Calculated properties

With HSE, we obtain for C_{N}-v_{B} in h-BN (at the measured lattice, charge -1, spin 1/2, about C1 symmetry, nucleus: B with 3 N at 1.42 to 1.47 Å, 2.4 Å from the atom with the most spin) (remark: a lower, rearranged state exists) a boron-11 quadrupole coupling constant (QCC) of 3.69 MHz, an electric field gradient asymmetry parameter of 0.05, a net unpaired spin inside the atomic Voronoi polyhedron of 0.029 electrons, a s-orbital spin population in the atom's PAW sphere of 0.001 electrons and a p-orbital spin population in the atom's PAW sphere of 0.018 electrons.